Calculated properties

Ga dangling bond back-bonded to three N atoms near the interface of SiO$_2$ on the polar faces of GaN, 0.7 Å into the GaN from interface 1, the Ga face, (0001), of GaN against SiO2, total charge 0, reaction: among the atoms of Ga-Cl + H2O, a step that breaks Ga-O, Ga-O and Ga-Cl and forms Ga-Cl, Ga-O and Ga-O by HSE06 + transition-state theory with a kT/h prefactor (remark: one path at one site in one model; a more direct path may be much lower; not checked against measurements) → decimal log of the forward reaction rate in 1/s at 125 °C -3.7, decimal log of the forward reaction rate in 1/s at 400 °C 3.3, log10 of the reverse rate per second at 125 °C -8.2, log10 of the reverse rate per second at 400 °C 0.6
cubic Rh in No. 225, osmium substitutional by DFT (r2SCAN) → net Bader charge of osmium 0.19 e, Os site moment, m(Os) 0 Bohr magnetons, relaxation volume 0.2 Å3, nearest Os–Rh separation 2.67 Å
anatase polymorph of TiO$_2$ with 1 B and 1 Ta incorporated substitutionally at Ti sites for every 16 formula units, most stable configuration found, cell and ions fully relaxed, P1 symmetry, ideal anatase axes (a ≤ b), single-domain response at fixed strain, T = 0 K by r2SCAN+rVV10 with PBEsol's Born charges and ε∞ (remark: this method missed its lab check; the cell is polar, so this may be a frozen ferroelectric's response) → orientationally averaged static dielectric constant 42.6, static dielectric tensor component ε$_{aa}$ 51.0, static ε$_r$ along b 51.7, c-axis static dielectric constant 25.0
cubic MgO in No. 225, hydrogen-titanium pair (H$_{i}$–Ti$_{Mg}$), minimum-energy configuration at every charge state by DFT (r2SCAN) (remark: the supercell may bias an open shell's anisotropy; not checked against measurements) → lowest principal elastic dipole moment at charge 0 (positive sign: defect expands the lattice) 6.5 eV, second-largest principal component of the elastic dipole tensor for charge state 0 (positive if the defect expands the lattice) 8.2 eV, maximum eigenvalue of the elastic dipole tensor P$_{ij}$ for q = 0 (positive = expansive) 10.3 eV
hexagonal TaN in No. 189, gold diffusing interstitially by RPBE on r2SCAN geometries (remark: not checked against measurements) → activation energy for migration in the [001] direction 3.12 eV, upper bound on the 3D migration barrier 3.40 eV, energy of the true interstitial relative to the lowest-energy configuration, in which it occupies a host site 0.66 eV, migration barrier for purely interstitial diffusion, without occupying a host lattice site 2.73 eV
amorphous Ga-Zn oxide (Ga:Zn = 1:1), O atom (bonded to 3 Ga; 3.60 Å from the defect) at interstitial H (charge +1; as a hydroxyl; nearest metals Zn at 2.3 Å, Ga at 2.6 Å, Ga at 2.6 Å, Zn at 2.6 Å and Zn at 2.7 Å) by DFT (r2SCAN) (remark: such values missed their lab check; a learned potential made the glass) → ¹⁷O quadrupolar coupling constant C_Q 6.28 MHz, EFG tensor asymmetry 0.26
aqueous-phase oxidation of Ga(OH)$_2$(H$_2$O)-PH$_2$ (a model cluster for GaP) with H$_2$O$_2$ at the Ga-P bond, 4 more waters included explicitly, 1 mol dm⁻³ etchant, oxidation proceeds stepwise by r2SCAN-D4/SMD//B3LYP-D4 (remark: this method missed its lab check; the change with temperature is unreliable; the metal has fewer neighbors than in many solids, so may react far more easily than its film; the metal may hold too few waters; ωB97M-V's barriers on metals are below measured ones) → decadic logarithm of the Eyring–Polanyi rate per bond in s⁻¹ at 80 °C with etchant at 1 mol dm⁻³ 4.1
homogeneous gas-phase protolytic reaction between Ti(CH$_3$O)Br$_3$ and CH$_3$OH producing Ti(CH$_3$O)$_2$Br$_2$ and HBr by ωB97M-V//ωB97X-D3(BJ) → transmission coefficient κ (Eckart tunneling, highest TS, 100 °C) 1.4, transmission coefficient κ (Eckart tunneling, highest TS, 200 °C) 1.2, transmission coefficient κ (Eckart tunneling, highest TS, 300 °C) 1.2, transmission coefficient κ (Eckart tunneling, highest TS, 400 °C) 1.1
In on Al's site near the interface of amorphous Al2O3 on amorphous In3GaZn2O8, 0.3 Å into the amorphous Al2O3 from interface 1, at a site bonded to 4 O, Fermi level at the VBM of amorphous In3GaZn2O8, against tetragonal In and fcc Al by DFT (r2SCAN) (remark: one site in one model; not checked against measurements) → defect formation energy E$_f$ for q = 0 4.41 eV
CH$_4$/Cu(110), clean surface, adsorbed as the whole molecule, 0.93 per square nanometre by vdW-DF2 (remark: the same calculation in r2SCAN+rVV10 missed its lab check) → adsorption energy, defined as E(adsorbate/surface) − E(surface) − E(free adsorbate) -0.12 eV
MnCl$_2$ (10-14), top Mn atom (originally bonded to 5 Cl) carrying 2 CF3COO (the surface has 2 Cl fewer), A = 1.58 nm² per surface cell by r2SCAN+rVV10 → Bader charge of the Mn atom 1.49 e, Σq_Bader over the ligands -1.64 e, outward movement of the Mn atom 0.49 Å, shortest Mn–surface bond length 2.41 Å, number of unbroken bonds between the Mn atom and the surface 3
the reaction H2O* + Cl* → HCl* + OH* on Al-terminated NiAl(100) by r2SCAN+rVV10//rev-vdW-DF2 (remark: the same calculation in rev-vdW-DF2 missed its lab check; freeing the products takes more than this barrier; a lower minimum lies just before the saddle; no saddle, and the path may rise further; a reactant or product has no intact minimum) → peak energy of the proposed reaction pathway with respect to the separately adsorbed reactants 0.92 eV
bare rutile TiO2(110), reaction Ti* + Hdmae(g) → Ti(dmae)* + H* (on O) (dmae = 2-dimethylaminoethoxide) at a top Ti atom (originally bonded to 5 O), 1.15 nm² cell by RPBE//r2SCAN+rVV10 (remark: not checked against measurements; sensitive to the slab's thickness) → ligand uptake energy (negative = exothermic) -0.15 eV
amorphous InZnO_x (In/Zn = 2/1), O atom (bonded to 4 In; 3.09 Å from the defect) at interstitial H (charge +1; as a hydroxyl; nearest metals In at 2.6 Å, In at 2.6 Å, In at 2.7 Å, Zn at 2.8 Å and Zn at 2.9 Å) by DFT (r2SCAN) (remark: such values missed their lab check; a learned potential made the glass) → ¹⁷O quadrupolar coupling constant C_Q 2.78 MHz, EFG tensor asymmetry 0.16
cubic ordered AlSb$_{0.75}$As$_{0.25}$ in No. 215, aluminum-site phosphorus, ordered phase of the alloy by r2SCAN+rVV10 with HSE06 band edges (remark: spin-orbit coupling matters here, and is left out) → donor level (0/1+) above E$_v$ 0.69 eV, donor ionization energy (0/1+) 0.73 eV
cubic InP in No. 216, lithium interstitial at the P-core 90-degree Shockley partial, Burgers vector 1/6⟨112⟩, line along ⟨110⟩, glide plane (111), core structure: glide set, with the double-period reconstruction, one defect per 16.7 Å of line by DFT (r2SCAN) → shortest bond length of Li at the dislocation core in the +1 charge state 2.54 Å, Löwdin atomic charge of Li at the dislocation core (defect charge state +1) 0.74 e, distance of the lowest-energy site from the dislocation core centre, charge state +1 7.0 Å, ΔV/V (Voronoi) of its most favorable site in the clean core (q = +1) 1.9 %
substitutional F on the O site in amorphous In-Ga-O (In:Ga = 1:5), on a threefold-coordinated O site with Ga neighbors at 1.87, 1.91 and 1.92 Å in the pristine host by HSE06 (relaxed in HSE06) (remark: a learned potential made the glass; not checked against measurements; one site in one model; includes a lasting rearrangement of the glass) → Fermi level, counted upwards from the conduction band minimum, at which the ion takes two electrons and parts into a neutral O vacancy and a distant ion (charge +1) 0.26 eV
diamond-cubic Ge, antimony-indium pair (Sb$_{Ge}$–In$_{Ge}$), at the measured lattice, charge 0, atom: Sb with 3 Ge at 2.60 Å and 1 In at 2.74 Å, part of the defect by HSE06 ΔSCF on r2SCAN geometries (remark: such values missed their lab check, which had only other elements; one k-point can split like atoms by about 0.3 eV) → Sb 3d BE shift referenced to the antimony-on-germanium defect with charge +1 -0.55 eV
α-quartz SiO$_2$, tin-hafnium pair (Sn$_{Si}$–Hf$_{Si}$), charge +1, spin 1/2, about C1 symmetry, nucleus: Hf with 6 O at 1.89 to 2.76 Å, part of the defect, 2.28 Å from the atom with the most spin by hybrid DFT (HSE06) → spin-up minus spin-down electron count in the atom's Voronoi cell -0.013 electrons, s-orbital spin population in the atom's PAW sphere -0.001 electrons, p-orbital spin population in the atom's PAW sphere -0.001 electrons, d-orbital spin population in the atom's PAW sphere -0.013 electrons
W on Si's site near the interface of pseudomorphic Si0.75Ge0.25 on Si(001), 2.1 Å deep in Si$_{0.75}$Ge$_{0.25}$, measured from interface 1, 4-fold coordinated by Si by hybrid DFT (HSE06) (remark: one site in one model; shallow levels aren't counted) → q(E$_F$ = E$_{VBM}$), Si$_{0.75}$Ge$_{0.25}$ 0.00 e, stable charge state for the Fermi level at the Si$_{0.75}$Ge$_{0.25}$ conduction band minimum -1 e
Si(100)-(2×1), with one Br on each dimer atom, one impact of a neutral 25 eV Br atom, incident along the normal, aimed at a point 0.1 Å from the highest Si atom, on a line that passes 0.77 Å from Br 2.1 Å above the top and 0.10 Å from Si at the top, slab at 0 K, at the moment of the greatest force on the projectile by RPBE on r2SCAN geometries (remark: not checked against measurements; one trajectory, not a mean) → potential energy referenced to the undisturbed surface and a distant projectile 10.57 eV
gas-phase reaction of Ti(CH$_3$)Cl$_3$ with Al(N(CH$_3$)$_2$)3 giving Ti(N(CH$_3$)$_2$)(CH$_3$)Cl$_2$ and Al(N(CH$_3$)$_2$)2Cl by ligand exchange by collision theory for hard spheres 5 Å across (remark: not checked against measurements; no saddle was found, and the real rate may be far lower) → upper-bound log₁₀[k$_∞$(100 °C)/(cm³ molec⁻¹ s⁻¹)] -9.6, upper-bound log₁₀[k$_∞$(200 °C)/(cm³ molec⁻¹ s⁻¹)] -9.6, upper-bound log₁₀[k$_∞$(300 °C)/(cm³ molec⁻¹ s⁻¹)] -9.5, upper-bound log₁₀[k$_∞$(400 °C)/(cm³ molec⁻¹ s⁻¹)] -9.5
monolayer MoSe$_2$ with an adsorbed Au_6 cluster, not reacted with the substrate by r2SCAN+rVV10 (remark: this method missed its lab check; the flat form isn't level) → flat-lying to heaped or upright conversion energy 0.00 eV
gaseous AlMe3(SMe2), name: (dimethyl sulfide)trimethylaluminium by binary-encounter-Bethe (BEB) theory on G0W0 levels//ωB97X-D3(BJ) (remark: not checked against measurements) → electron energy at which the ionization cross section peaks 66 eV
tetragonal PbTiO3 in P4mm, Pd on Pb's site by r2SCAN with HSE06 band edges (remark: a further charge may be stable) → highest stable charge state 1 e, lowest stable charge state q -2 e
ordered Hf$_{0.5}$Zr$_{0.5}$O$_2$ in No. 7, hafnium-site antimony, total spin moment of 1 μB in the -2 charge state and 0 μB in the -3 charge state, with a metastable structure in the -3 charge state by DFT (r2SCAN) (remark: one charge is never the lowest (negative U); the same atoms are lower as another defect; this method missed its lab check) → triple acceptor level (3−/2−) above E$_v$ 4.21 eV, triple acceptor level (3−/2−) below E$_c$ 0.26 eV
gallium vacancy near the interface of Al$_2$O$_3$ with the As-terminated (001) surface of In$_{0.5}$Ga$_{0.5}$As, depth 5.4 Å into In$_{0.5}$Ga$_{0.5}$As from interface 1 (top As-terminated In$_{0.5}$Ga$_{0.5}$As(001)/Al$_2$O$_3$ interface), bonded to 4 As by hybrid DFT (HSE06) (remark: one site in one model; shallow levels aren't counted; the defect moves or rebonds away from this site) → stable charge state for E$_F$ from E$_V$ to E$_C$ in In$_{0.5}$Ga$_{0.5}$As 1 e
Si-Si oxidation in SiF$_3$-SiH$_3$ (Si cluster model) by aqueous H$_2$O$_2$ + NH$_3$, nonconcerted oxidation, 3 additional explicit H₂O, 1 M preformed etchant complex by LC-ωPBE-D3(BJ)/SMD//B3LYP-D4 (remark: this method missed its lab check) → Gibbs free energy of the reactant complex relative to the separated reactants at 25 °C 31.6 kJ mol⁻¹, Gibbs free energy change at 25 °C from the separated reactants to transition state 1 (Si-O bond-forming step) 36.2 kJ mol⁻¹, ΔG of the first intermediate (adduct) vs. separated reactants at 25 °C 29.2 kJ mol⁻¹, ΔG of the second intermediate vs. separated reactants (adduct, 25 °C) -16.3 kJ mol⁻¹, free energy of transition state 3 relative to the isolated reactants, Si-O bond forming while the Si-Si and O-O bonds break with H transfer, 25 °C 39.7 kJ mol⁻¹, Gibbs free energy of the product complex relative to the separated reactants at 25 °C -566.1 kJ mol⁻¹
SiH$_3$Cl(ads) → SiH$_2$Cl(ads) + H(ads) on MoSi$_2$(112) (tetragonal, Si termination, Br precoverage 6.5 nm⁻²), lateral cell area: 1.24 nm² by optB88-vdW//rev-vdW-DF2 (remark: the same calculation in rev-vdW-DF2 missed its lab check on clean surfaces' barriers; the surface itself rearranges; the layer rearranges into a higher form than its reference, and a lower one may exist; the layer has a lower arrangement that the search missed; the barrier may be too high, as the path starts above the reactants' lowest state) → reverse activation barrier from the separately adsorbed products 0.92 eV
reaction Mo(cyclo[CCHCHCHCH])(Cp)* → Mo(Cp)* + cyclo[CCHCHCHCH]* on Mo/N-terminated β-Mo2N(001) by harmonic transition-state theory on rev-vdW-DF2 (remark: this method missed its lab check on barriers; the saddle has no imaginary mode on a rigid slab; the barrier may be too low, as DFT didn't follow the whole path; the barrier may be far too high, as the path may not begin at the reactant's lowest pose) → log10 of the site-normalized backward rate constant in s⁻¹ at unit coverages, 300 °C 4.3
MgAl2O4 spinel in Fd-3m, interstitial Pt by DFT (r2SCAN) (remark: the guest may have taken a host atom's site) → Q$_{Bader}$(Pt), q = +4 1.58 e, Q$_{Bader}$(Pt), q = -2 -1.68 e
vapor-phase conversion of RuF5 to Ru((CH3)3CNH)F4 by protonolysis with (CH3)3CNH2 (byproduct HF) by transition-state theory with Eckart tunneling on r2SCAN-D4//ωB97X-D3(BJ) (remark: the same calculation in ωB97M-V missed its lab check on rates; in ωB97M-V at 300 °C it's limited by collisions, so only an upper bound; needs a change of spin, so may be far slower; overstated, as the saddle lies below the reactants) → base-10 logarithm of the bimolecular rate constant in cm³/(molecule·s) at 100 °C for the quartet pathway in the high-pressure limit -9.5, base-10 logarithm of the bimolecular rate constant in cm³/(molecule·s) at 200 °C for the quartet pathway in the high-pressure limit -9.5, base-10 logarithm of the bimolecular rate constant in cm³/(molecule·s) at 300 °C for the quartet pathway in the high-pressure limit -9.4, base-10 logarithm of the bimolecular rate constant in cm³/(molecule·s) at 400 °C for the quartet pathway in the high-pressure limit -9.4